Computed values

formula; space group; theory; result
Ti3S5Se; P3m1; PBE+D3(BJ); bulk modulus K 45 GPa
Mg3ZnO4; P4/mmm; DFT (PBEsol); "crystallographic density D_x 4.442 g/cm^3; average nearest-neighbour interatomic distance 2.103 Å; cell length a 2.992 Å; unit-cell parameter c 8.450 Å; minimum distance from Zn to any other atom 2.115 Å"